DFT results

Compound	Space group	Case	Method	Remark	Result
In4BAs3Sb2	Cm, No. 8	-	HSEsol+SOC	-	calculated band gap 0.28 eV
Sr4RuN4	C2/c	-	PBEsol	-	density of electronic states g(E) within roughly 0.4 eV on either side of the Fermi level 0.475 states/eV per atom; largest normal-mode wavenumber at the simulation cell's Brillouin-zone center 670.8 cm-1
MoFeTi	Imma, No. 74	-	PET-OMat-S (machine-learned potential)	-	average volume per atom 14.6 Å³ per atom
Sr2MgS3	P-3m1	-	HSE06+BSE	-	index of refraction at 589 nm (excitons included) 2.439
IrSrF6	R-3, No. 148	-	LDA+SOC	-	max. atomic spin moment ms 0.267 Bohr magnetons; maximum absolute local orbital moment 0.503 Bohr magnetons
PtCuPSe2	Cmc21	-	PBEsol	-	average volume per atom 18.1 Å³ per atom
Ti4Pt3NiGe4	R3m	-	HSE06	-	calculated direct band gap 1.687 eV
ZnPtSi4N4	P4_2/mcm, No. 132	-	r2SCAN	-	ρ 2.456 g/cc; average nearest-neighbor distance ⟨dNN⟩ 1.662 Å; unit-cell parameter a 6.269 Å; lattice parameter c 14.76 Å; avg. 1NN shell distance (Si site) 1.548 Å
Ti2RuSi2	C2/m	-	vdW-DF2	-	average volume per atom 15.6 Å³ per atom
Au2IrRu	I-4m2, No. 119	-	HSE12s	-	density of electronic states g(E) within roughly 0.2 eV on either side of the Fermi level 0.728 states/eV per atom; mean carrier speed at the Fermi energy 3.692 10⁵ m/s
Cu2Mg2Sr3As4	P-3m1, No. 164	-	HISS	-	calculated direct band gap 1.663 eV; hole conductivity effective mass (directional harmonic mean) 0.195 m_0
Ga7N3As4	R3	-	MS2	doubtful: it includes the strain energy of another functional's geometry	formation energy per atom -0.25 eV per atom
MoRu	Pm-3m	on the lattice of VRu	HSE06	-	density of electronic states g(E) within roughly 0.2 eV on either side of the Fermi level 1.167 states/eV per atom; mean carrier speed at the Fermi energy 6.601 10⁵ m/s
Nb4W	I4/m	-	vdW-DF3-opt2	-	average volume per atom 17.3 Å³ per atom
Al2CS	I-42d, No. 122	-	HSE06	-	calculated direct band gap 2.535 eV
GaV	Cmcm, No. 63	at the lattice parameters of TaGa	HSE06	-	density of electronic states g(E) within roughly 0.2 eV on either side of the Fermi level 0.241 states/eV per atom; mean carrier speed at the Fermi energy 3.396 10⁵ m/s